Calculated properties

CrTaTe4 in P2/m, -1% uniaxial strain along [010] by DFT (LDA) -> density of states within about 0.2 eV of the Fermi level 0.410 states/eV per atom, spin polarisation near the Fermi level -3.80 %, largest spin moment on one atom 2.663 μB
HfV in No. 221 by DFT-PBE (remark: not the ground state) -> density of states within about 0.2 eV of the Fermi level 1.367 states/eV per atom, mean Fermi velocity 3.019 10⁵ m/s, spin polarisation near the Fermi level -28.54 %, largest spin moment on one atom 1.678 μB
Ta<sub>2</sub>Nb<sub>2</sub>AsP<sub>3</sub> in No. 5, +2% [100] uniaxial strain by LAK (remark: doubtful) -> density of states within about 0.2 eV of the Fermi level 0.086 states/eV per atom
LiCuInS3 in Imm2 by LAK -> density of states within about 0.2 eV of the Fermi level 0.375 states/eV per atom
ZnGaAl in R-3m by RPBE -> density of states within about 0.2 eV of the Fermi level 0.328 states/eV per atom
NiAl in R-3m, started as C2/m by DFT-PBEsol -> density of states within about 0.2 eV of the Fermi level 0.396 states/eV per atom, mean Fermi velocity 6.297 10⁵ m/s, energy relative to the CuPt type structure 0.940 meV/atom
BaFe<sub>2</sub>TiO<sub>6</sub> in No. 123 by PW91 -> density of states within about 0.2 eV of the Fermi level 0.691 states/eV per atom, spin polarisation near the Fermi level -16.30 %, largest spin moment on one atom 2.542 μB
Cd<sub>2</sub>SnCuO<sub>4</sub> in No. 99 by PBE+D3 -> density of states within about 0.2 eV of the Fermi level 0.148 states/eV per atom
VTi<sub>2</sub>S<sub>2</sub>Se<sub>4</sub> in No. 12, lattice fixed to that of VSn<sub>2</sub>S<sub>2</sub>Se<sub>4</sub> by DFT-PBEsol -> density of states within about 0.2 eV of the Fermi level 0.660 states/eV per atom, spin polarisation near the Fermi level 72.68 %, largest spin moment on one atom 1.325 μB
rhombohedral bismuth in No. 166, applied [1-100]–[0001] shear of +1.5% by revPBE+D3(BJ) (remark: doubtful: the k-mesh, or the interpolation on it, may be too coarse) -> density of states within about 0.2 eV of the Fermi level 0.060 states/eV per atom
MgReN2 in P63/mmc by DFT-PBEsol -> density of states within about 0.2 eV of the Fermi level 0.715 states/eV per atom
alpha-germanium by DFT (LDA) -> density of states within about 0.2 eV of the Fermi level 0.016 states/eV per atom